Computed values

short-circuited TiN(111)/Hf<sub>0.5</sub>Zr<sub>0.5</sub>O<sub>2</sub>(001)/TiN(111) capacitor with a polar Pca2_1 film and Ti-terminated electrodes, 8 cation planes thick, ordered alloy, rock-salt TiN strained to fit the film, abrupt single-domain model, polarization counted from cubic fluorite, with Pt in place of the metal of the electrode's first plane at its top interface, polarized away from the top interface by PBEsol on r2SCAN+rVV10 geometries (remark: the same calculation in HSE06 missed its lab check; an electrode reconstructed; the film became distorted at an interface) → Schottky barrier for electrons Φ<sub>Bn</sub> (P away from the contact) 2.30 eV, conduction-band offset from the electrode Fermi level (P toward the interface) 0.44 eV, hole injection barrier at the electrode from which the polarization points away 1.70 eV, hole Schottky barrier height with polarization pointing toward the interface 3.57 eV